* Au8Cu7Mo (I4/mmm), middle pair: DFT-r2SCAN lattice constant a 9.089 Å, lattice parameter c 11.53 Å, closest separation of the Mo atom pair 2.314 Å
* HfFeCo4 (F-43m, no. 216), point defect Ni_Co, 1 of 16 replaced: DFT-r2SCAN electronic density of states near the Fermi level (within about 0.4 eV) 0.930 states/eV per atom, spin polarization ratio near the Fermi energy -57.26 %, net μ_spin per cell 33.85 μB, maximum local spin moment 3.106 μB
* Nb5Ir7 (Pmm2), Ta substituting for Nb (site 2 of 3), 10% Ta: HISS+SOC electronic density of states near the Fermi level (within about 0.4 eV) 0.609 states/eV per atom
* La2TaN3O (Immm, no. 71), point defect Ta_i^0, 35-atom host supercell, chemical potentials taken from the elemental phases: DFT-PBEsol E_f 3.13 eV
* K2PbHgCl6 (R3), Rb substituting for K (site 2 of 2), 1 in 6: DFT-PBEsol substitution energy -0.05 eV
* W3MoSi8 (Cmmm, no. 65): PET-OMat-S (machine-learned potential) bulk modulus 212 GPa
* Co3Pt2Al, film, in (110) orientation,, thickness ≈ 8 Å, indexed as {110} in the underlying tetragonal cell, Cu substituted for the outermost Al: BLYP electronic density of states near the Fermi level (within about 0.2 eV) 1.347 states/eV per atom, spin polarization ratio near the Fermi energy -62.92 %, maximum local spin moment 1.926 μB
* Pt3AuAs8 (R-3, no. 148), point defect V_As^0 (next to 1 As and 3 Pt), 24-atom host supercell, chemical potentials taken from the elemental phases: DFT-PBEsol E_f 2.65 eV
* Ta2WTiC4, film, in (100) orientation,, thickness ~9 Å, Zr replacing the outermost Ti atoms: DFT-PBEsol WF 3.50 eV
* purple plague (gold dialuminide), point defect Ru_Au, 1 of 8 replaced: DFT-r2SCAN electronic density of states near the Fermi level (within about 0.4 eV) 0.343 states/eV per atom
* FeCo7 (P-6m2, no. 187), (11-20) slab, 6.1 Å thick film: DFT (LDA) spin polarization ratio near the Fermi energy -73.15 %, maximum local spin moment 2.873 μB
* AgGa2AsS2 (F222, no. 22): DFT-r2SCAN bulk modulus 70 GPa
* AgGaGeSe4 (I-4, no. 82), point defect V_Ag^0, 56-atom host supercell, chemical potentials taken from the elemental phases: r²SCAN+D3(BJ) E_f 1.23 eV
* Zr2N2Te (P63/mmc, no. 194), point defect Bi_Te, 1 of 6 replaced: r²SCAN+rVV10 substitution energy 1.66 eV
* TaTi3Pt2Al6 (P3m1, no. 156): DFT-r2SCAN mean atomic volume 15.5 Å³/atom
* ScMnPt2 (I4/mmm), (100) surface, 8.2 Å film: vdW-DF (remark: doubtful: it includes the strain energy of another functional's geometry) E_surf 1.53 J m⁻²
* PtNiF2 (R-3m, no. 166), point defect F_i^0, 36-atom simulation cell: DFT-PBEsol electronic density of states near the Fermi level (within about 0.4 eV) 0.596 states/eV per atom, spin polarization ratio near the Fermi energy -4.13 %, net μ_spin per cell 18.07 μB, maximum local spin moment 1.618 μB
* Nb2AgAuIn2 (Amm2, no. 38): DFT-PBEsol electronic density of states near the Fermi level (within about 0.4 eV) 0.906 states/eV per atom, excess enthalpy over a mechanical mixture of P63/mmc NbAuIn and P63/mmc NbAgIn -0.030 meV/atom
* VMo (Pmmn, no. 59), point defect Ta_V (next to 8 Mo and 6 V), 12.5% Ta doping: r²SCAN+D3(BJ)-ATM+SOC electronic density of states near the Fermi level (within about 0.4 eV) 0.834 states/eV per atom
* IrCo (P-3m1), (10-11) surface, 4.4 Å film: HISS net spin moment 1.55 μB per atom
* BaPd8P2 (C2/m), (001) surface, 22.5 Å film: HISS (remark: doubtful: it includes the strain energy of another functional's geometry) E_surf 1.03 J m⁻²
* ZrTi4Se10 (P-3m1, no. 164): DFT-r2SCAN electronic density of states near the Fermi level (within about 0.4 eV) 0.290 states/eV per atom
* CuAu-type NbIr, point defect Al_Nb, 25% Al doping: DFT-r2SCAN electronic density of states near the Fermi level (within about 0.4 eV) 0.634 states/eV per atom
* MgHf12Al3 (P4/mmm), neutral Mg-on-Al antisite (site 1 of 2), 32-atom cell: r²SCAN+D3(BJ) electronic density of states near the Fermi level (within about 0.4 eV) 0.736 states/eV per atom